DFT results

When TiO2:Ge (rutile, 1 Ge_Ti in 8 f.u.) (stress-free, space group C2/m, the ideal rutile cell's axes a ≤ b) is calculated with DFT (PBEsol) (remark: the same calculation in r2SCAN+rVV10 missed its lab check; undoped rutile TiO2 comes out much too soft), the soft-mode frequency along a is 67 cm-1, the soft-mode frequency along b is 67 cm-1, the soft-mode frequency along c is 96 cm-1, the soft-mode share of the ionic permittivity along a is 0.34, the soft-mode share of the ionic permittivity along b is 0.34 and the soft-mode share of the ionic permittivity along c is 0.57.

When pseudomorphic V on Au(110) is calculated with r²SCAN+rVV10, the biaxial misfit strain (positive if stretched) (against fcc (110) at the same volume per atom) is 9.4 %.

When K (elemental potassium) in Cmcm (crystal structure from r²SCAN, cell edges a, b, c in order of increasing length) is calculated with HSE06 hybrid DFT (remark: in the main functional it relaxed into a higher symmetry), the product ρλ of resistivity and mean free path (constant mean free path, along a) is 23.0 ×10⁻¹⁶ Ω m², the product ρλ of resistivity and mean free path (constant mean free path, along b) is 23.0 ×10⁻¹⁶ Ω m², the product ρλ of resistivity and mean free path (constant mean free path, along c) is 23.0 ×10⁻¹⁶ Ω m² and the product ρλ of resistivity and mean free path (constant mean free path, from the conductivity's mean over directions) is 23.0 ×10⁻¹⁶ Ω m².

We ran LC-ωPBE-D3(BJ)/SMD//B3LYP-D4 on the aqueous reaction of HF plus H3O⁺ with B(OH)F-OSi(OH)3 (a cluster representing borosilicate glass) that breaks the B-O bond (associative mechanism, 3 additional explicit waters, preformed etchant complex at 1 mol/L) (remark: this method missed its lab check; no saddle was found, so a constrained structure stands in for it) and found that its Gibbs energy of the third transition state relative to the separated reactants (B-O breaks, 25 °C) is 39.3 kJ/mol.

When the polar Pca2₁ phase of Hf0.5Zr0.5O2 with 6.25 cat.% Ca and compensating vacancies on 3.12% of O sites (zero external stress, single Hf15Zr15Ca2O62 SQS cell, concerted ferroelectric switching via tetragonal geometry) is calculated with r²SCAN+rVV10 (remark: this method missed its lab check; the tetragonal structure is distorted; real films switch at far lower fields), the intrinsic coercive field from the path's steepest slope (forward) is 11.6 MV/cm and the intrinsic coercive field from the path's steepest slope (backward) is 9.3 MV/cm.

We ran DFT (PBEsol) on a single Cu adatom on W(100) (remark: the same calculation in r2SCAN+rVV10 missed its lab check on barriers) and found that its hopping diffusion barrier in the easiest direction is 0.825 eV and its hopping diffusion barrier in the second easiest direction is 0.858 eV.

When fluorine incorporated in place of oxygen in an amorphous Ga-Zn-O network (Ga-to-Zn ratio of 2 to 1) (O site originally coordinated by two Ga at 1.82 and 1.84 Å and one Zn at 1.95 Å) is calculated with HISS (remark: a learned potential made the glass; not checked against measurements; one site in one model; includes a lasting rearrangement of the glass), the reaction energy of filling the O vacancy (negative if favourable) (from ½F2, charge 0 when empty and +1 when filled, Fermi level at the conduction band minimum) is -4.14 eV and the reaction energy of filling the O vacancy (negative if favourable) (from ½F2, charge +2 when empty and +1 when filled, Fermi level at the conduction band minimum) is -5.80 eV.

When the gas-phase ion-pair formation e⁻ + SiH3Br → SiH2Br⁺ + H⁻ + e⁻ is calculated with r²SCAN-D4//ωB97X-D3(BJ) (remark: not checked against measurements), the thermochemical threshold energy at 0 K is 10.92 eV.

We ran transition-state theory on r²SCAN+rVV10 on the reaction SnCl4(g) + H* → SnCl3* + HCl(g) (exchange with a surface group; the two bonds swap partners) at a surface Si atom on H-covered Si(110) (1.25 nm² cell) (remark: not checked against measurements) and found that its log10 of the rate of crossing the barrier in s⁻¹ (from the gas at 1 Torr, per free site, 400 °C) is -9.2, its log10 of the rate of crossing the barrier in s⁻¹ (from the gas at 1 Torr, per free site, 600 °C) is -6.5, its log10 of the rate of crossing the barrier in s⁻¹ (from the gas at 1 Torr, per free site, 800 °C) is -4.8, its log10 of the rate of crossing the barrier in s⁻¹ (from the gas at 1 Torr, per free site, 1000 °C) is -3.6, its log10 of the rate constant of crossing the barrier in s⁻¹ (from the adsorbed state, 400 °C) is 0.0 and its log10 of the rate constant of crossing the barrier in s⁻¹ (from the adsorbed state, 600 °C) is 3.0.

We ran r²SCAN + T-matrix on a Gd-on-Al substitution in α-aluminum(III) oxide in R-3c (uncharged) (remark: not checked against measurements) and found that its resonant phonon-scattering frequency is 3.0 THz.

When Sr-Ge co-doped wurtzite GaN with 8.33% Sr and 8.33% Ge on the cation sites (fully relaxed, single Ga40Sr4Ge4N48 SQS) is calculated with r²SCAN+rVV10, the volume per cation site is 23.84 Å³, the c/a ratio is 1.629 and the mean internal parameter u is 0.3770.

When a Zn atom (neighbours O at 1.90, 1.94 and 2.08 Å; H at 1.72 Å; nearest metal In at 2.84 Å; 1.72 Å from the defect) at an O vacancy holding two H (charge 0; as two H on metals; the missing O was bonded to 1 In, 1 Ga and 1 Zn; nearest metals Ga at 2.2 Å, Zn at 2.2 Å, In at 2.3 Å, Zn at 3.3 Å and Zn at 3.5 Å) in amorphous 1:3:6 indium-gallium-zinc oxide is calculated with r²SCAN ΔSCF (remark: not checked against measurements; a learned potential made the glass), the core-level Zn 2p binding-energy shift (relative to its element's mean in the defect-free film) is 0.24 eV.

When the second intermediate in the aqueous cleavage of the Si-O bond of Si(OH)2-O in the ring Si(OH)2O(SiH2O)4 (a cluster model of SiO2) by HF2⁻ (3 further explicit waters, etchant at 1 mol/L, associative path; at this point: adduct) is calculated with ωB97M-V/SMD//B3LYP-D4, the Si-O Wiberg bond order (bond to the leaving group) is 0.35, the intrinsic atomic orbital charge on the central Si is 1.91 e, the intrinsic atomic orbital charge on the leaving O is -0.88 e and the Si-F Wiberg bond order (new bond) is 0.52.

When gaseous Si2F6 (name: hexafluorodisilane) is calculated with PBE0-D3(BJ)//ωB97X-D3(BJ), the vertical ionization energy is 12.77 eV and the adiabatic ionization energy is 11.36 eV.

We ran r²SCAN ΔSCF on r²SCAN+rVV10 geometries on a surface Hf atom (bonded to 6 O, and to N of the adsorbate; 3.0 Å below the adsorbate-free surface's top heavy atom) beside intact adsorbed aniline on amorphous HfO2 surface with OH at an areal density of 6.7 nm⁻² (adsorbed at an areal density of 0.84/nm²) (remark: its lab check passed, but had no case like this; one small patch, and a learned potential made the glass; its calibration, in a metal, may not carry over; less sure for a transition metal in a compound) and found that its core-level Hf 4f7/2 binding energy (from the vacuum level of the adsorbate-free surface, calibrated to one measured line) is 20.84 eV.

When Zr2Si (dizirconium silicide) in I4/mcm is calculated with DFT (PBEsol) (remark: not checked against measurements), the product ρλ of resistivity and mean free path (constant mean free path, along a) is 24.7 ×10⁻¹⁶ Ω m², the product ρλ of resistivity and mean free path (constant mean free path, along c) is 11.7 ×10⁻¹⁶ Ω m² and the product ρλ of resistivity and mean free path (constant mean free path, averaged over directions) is 18.0 ×10⁻¹⁶ Ω m².